Crystal, System, Method, sum of Al atomic spin populations [electrons], sum of O atomic spin populations [electrons], sum of Y atomic spin populations [electrons], sum of Zn atomic spin populations [electrons]
sapphire (Al2O3), "Y replacing Al next to Zn replacing Al, +1 charge state, S = 1, near-C1 symmetry", PBEsol on HSE06 geometries, -0.02, 1.95, 0.01, 0.06